Computed values

Cu6ZnGe2 (space group P-62m) | r2SCAN | B$_{0}$ 132 GPa
TiO$_{2}$ (space group P2/m) | HSE06 | calculated bandgap 3.94 eV; vs measured: TiO2 (TiO2(B)): band gap 3.0 eV (n-type)
Pt$_{4}$Ge$_{3}$SiTe$_{4}$ (space group R3) | HSE06 | calculated bandgap 0.58 eV
ZrV2 (space group I41/amd) | r2SCAN (remark: the magnetic order is undecided) | largest atom-resolved magnetic moment 1.26 Bohr magnetons | μ$_{0M}$ 0.00 T | Fermi-level spin polarization magnitude 0.00 % | energy by which FM order is favored over the best competing order -35 meV per magnetic atom
ScAs2S2 (space group R-3m) | rev-vdW-DF2 | density 4.15 g/cm3 | signed distance to the hull of all other phases (positive above) 95 meV atom⁻¹ | N(E$_{F}$) 0.41 per eV per atom
Sc$_{2}$SiS (space group Cmcm) | phonons alone in r2SCAN, at 300 K | electron mean free path λ at room temperature (r2SCAN, with any SOC correction) 6.0 nm | electron-phonon resistivity ρ$_{e}$-ph at room temperature 38.84 μΩ-cm
Bi$_{2}$MnTiO$_{6}$ (space group P2$_{1}$) | r2SCAN, at 0 K, by one route | spontaneous polarisation 145.5 μC/cm²
MnAl$_{12}$(310) (space group Im$\bar{3}$) | r2SCAN | electron work function 4.17 eV
KCaBrCl$_{4}$ (space group Pna2$_{1}$) | HSEsol | net magnetic moment μ 0.00 Bohr magnetons per atom
Sc$_{3}$SiSe$_{2}$ (space group Immm), spin-orbit: if heavy | phonons alone in r2SCAN, at 300 K | electron-phonon resistivity ρ$_{e}$-ph at room temperature 19.15 μΩ-cm | electron mean free path λ at room temperature (r2SCAN, with any SOC correction) 10.5 nm
LiNbO3-type ZnTiO3 (space group R3c) | r2SCAN | average volume per atom 10.3 Å^3/atom
BiSb (space group R3m) | optB86b-vdW | calculated bandgap 0.00 eV